Compound	Space group	Theory	Remark	Result
CdMnTi2O6	R3	GGA-PBE	doubtful	hole eff. mass (directional harmonic avg.) 4.436 m_e
Cu₂TlSe₂	I4/mmm	LDA	-	electronic density of states near the Fermi level (within about 0.2 eV) 0.431 states/eV per atom